Calculated properties

* thermal ALD of Rh on Rh(111) from Rh(MeCp)(chd), then HCOOH, doses: 10 Pa for 2 s then 100 Pa for 10 s, with 5 s purges, chd: 1,3-cyclohexadiene: a mean-field microkinetic model on RPBE//rev-vdW-DF2 (worse than guessing on published processes) (remark: this model missed its lab check; the model has no sink for the precursor's carbon, so any that stays limits growth; no growth of Rh; that may be false, as this functional puts deposition too far uphill) net Rh atom uptake per ALD cycle at 100 °C 0.00 atoms/nm², net Rh atom uptake per ALD cycle at 200 °C 0.00 atoms/nm², net Rh atom uptake per ALD cycle at 300 °C 0.00 atoms/nm², net Rh atom uptake per ALD cycle at 400 °C 0.00 atoms/nm²